When P substituting for Ge at the interface between GeO2 and the Ge(001) substrate (1.55×10¹⁴ cm⁻²) is calculated with DFT-HSE06 (remark: a nearly equal site gives another shift; energies inside the insulator are largely the cost of charging the slab; an idealized interface; this method failed its lab check), the site energy w.r.t. the main interface site (substitutional, bulk-like Ge) is 1.65 eV and the relative defect energy of X_Ge in the interface, referred to the main interface site is 0.00 eV.
We ran DFT-r2SCAN on Sb in place of Si at the interface of C49-TiSi2(131) on Si(111) (1.3×10¹⁴ per cm²) (remark: an idealized interface; this method failed its lab check) and found that its site energy w.r.t. the main interface site (substitutional, bulk-like Si) is 1.19 eV, its substitutional dopant energy in the sixth silicon atomic layer from the interface, referenced to the primary interface site is 0.95 eV, its energy at the substitutional site in the third Si atomic layer relative to the main interface site is 0.31 eV, its energy at the substitutional site in the second Si atomic layer relative to the main interface site is 0.28 eV, its energy on the substitutional site in the first atomic layer of Si relative to the main interface site is 0.00 eV and its impurity energy on the silicon sublattice deep inside C49-TiSi2, measured from the main interface site is 1.75 eV.
We ran DFT-r2SCAN on Mg in place of Ga at the interface of Pd(001) on GaN(0001) (1.42×10¹⁴ per cm²) (remark: a lone dopant may differ; an idealized interface; this method failed its lab check on Si and Ge) and found that its ΔE (substituting for Ga in bulk GaN, relative to the main interface site) is 0.89 eV, its impurity energy on the gallium sublattice in the fifth atomic plane of GaN, referenced to the principal interfacial site is 0.50 eV, its energy on the Ga site in the third GaN atomic layer relative to the main interface site is 0.11 eV and its E(Ga site, 1st atomic layer of GaN) − E(main interface site) is 0.00 eV.
We ran DFT-r2SCAN on H as an interstitial at the interface of GaAs on Ge(001) (1.55×10¹⁴ per cm²) (remark: another sort of site lies lower) and found that its energy change on moving from the main interface site to an interstitial site in the bulk of germanium is 0.12 eV, its energy change on moving from the main interface site to an interstitial site in the interface is 0.00 eV and its E(interstitial in GaAs bulk) − E(main interface site) is 0.42 eV.